Simulation summary

[r2SCAN] La3Cu2Al2 (Immm): real dielectric function ε_1(633 nm) = -6.3, imaginary part of the dielectric function at 633 nm = 17
[r2SCAN] Hf4GaC2Bi (P-6m2): real dielectric function ε_1(633 nm) = -1.1, imaginary part of the dielectric function at 633 nm = 16
[r2SCAN+rVV10] Pt2Bi2Te (P21/m): real dielectric function ε_1(633 nm) = -2.0, imaginary part of the dielectric function at 633 nm = 24
[r2SCAN] Nd2Co2Al (Immm): real dielectric function ε_1(633 nm) = -3.6, imaginary part of the dielectric function at 633 nm = 20
[r2SCAN] NiInGe (F-43m): real dielectric function ε_1(633 nm) = 8.7, imaginary part of the dielectric function at 633 nm = 18
[r2SCAN] Nb6PdSn (Cmmm): real dielectric function ε_1(633 nm) = -2.1, imaginary part of the dielectric function at 633 nm = 33
[r2SCAN] CaSc2AlO (P4/mmm): real dielectric function ε_1(633 nm) = 0.09, imaginary part of the dielectric function at 633 nm = 27
[r2SCAN] YMgPd4Ga2 (P4/mmm): real dielectric function ε_1(633 nm) = -2.8, imaginary part of the dielectric function at 633 nm = 10
[r2SCAN] HfPdSn (P63mc): real dielectric function ε_1(633 nm) = 13, imaginary part of the dielectric function at 633 nm = 23
[r2SCAN] BaAcPd2P2 (P-3m1): real dielectric function ε_1(633 nm) = 7.2, imaginary part of the dielectric function at 633 nm = 12
[r2SCAN] Ta2Ni3Si (R-3m): real dielectric function ε_1(633 nm) = -1.1, imaginary part of the dielectric function at 633 nm = 21
[r2SCAN] Ru3GaAl2 (Cmmm): real dielectric function ε_1(633 nm) = -3.3, imaginary part of the dielectric function at 633 nm = 3.2